r2SCAN gives Mn5Ge in Cmmm a mean Bader basin volume (Mn) of 13.1 Å³ and a mean Bader basin volume (Ge) of 18.0 Å³.

r2SCAN gives Zr6P5 in No. 12 a mean Bader basin volume (Zr) of 16.1 Å³ and a mean Bader basin volume (P) of 24.0 Å³.

r2SCAN predicts that La5In2 in No. 72 has a mean Bader basin volume (La) of 30.8 Å³ and a mean Bader basin volume (In) of 41.0 Å³.

r2SCAN gives Ca2TiSiO6 in Fm-3m a mean Bader basin volume (Ca) of 11.2 Å³, a mean Bader basin volume (Ti) of 6.5 Å³, a mean Bader basin volume (Si) of 2.4 Å³ and a mean Bader basin volume (O) of 11.8 Å³.

r²SCAN+rVV10 predicts that NaAcSn2Br8 in No. 10 has a mean Bader basin volume (Na) of 9.7 Å³, a mean Bader basin volume (Ac) of 25.8 Å³, a mean Bader basin volume (Sn) of 23.7 Å³ and a mean Bader basin volume (Br) of 41.8 Å³.

r²SCAN+U predicts that Mn2VF6 in No. 136 has a mean Bader basin volume (Mn) of 10.1 Å³, a mean Bader basin volume (V) of 10.7 Å³ and a mean Bader basin volume (F) of 14.3 Å³.

r2SCAN gives CsAu2F7 in No. 15 a mean Bader basin volume (Cs) of 35.9 Å³, a mean Bader basin volume (Au) of 18.4 Å³ and a mean Bader basin volume (F) of 15.9 Å³.

r²SCAN+U gives Ti2VO6 in No. 136 a mean Bader basin volume (Ti) of 6.8 Å³, a mean Bader basin volume (V) of 6.9 Å³ and a mean Bader basin volume (O) of 12.0 Å³.

r2SCAN gives MgPtCuZn in No. 216 a mean Bader basin volume (Mg) of 5.1 Å³, a mean Bader basin volume (Pt) of 24.8 Å³, a mean Bader basin volume (Cu) of 14.8 Å³ and a mean Bader basin volume (Zn) of 12.4 Å³.

r2SCAN predicts that ZrTa14W in Cmmm has a mean Bader basin volume (Zr) of 14.5 Å³, a mean Bader basin volume (Ta) of 18.1 Å³ and a mean Bader basin volume (W) of 21.5 Å³.

r²SCAN+rVV10 gives Tl2PrNdS4 in P2/m a mean Bader basin volume (Tl) of 30.5 Å³, a mean Bader basin volume (Pr) of 19.9 Å³, a mean Bader basin volume (Nd) of 19.2 Å³ and a mean Bader basin volume (S) of 30.7 Å³.

r2SCAN predicts that ScMgCu4 in No. 216 has a mean Bader basin volume (Sc) of 11.7 Å³, a mean Bader basin volume (Mg) of 6.1 Å³ and a mean Bader basin volume (Cu) of 17.0 Å³.